First-principles data

When an In atom (bonded to 6 O at 2.07 to 2.28 Å) in InGaZnO4 with an amorphous structure (defect-free, quenched sample 6) is calculated with HSE06 on r2SCAN geometries (remark: such values missed their lab check, which had only other elements; a learned potential made the glass), the ¹¹⁵In quadrupole coupling C_Q (eQV_zz/h) is 188 MHz.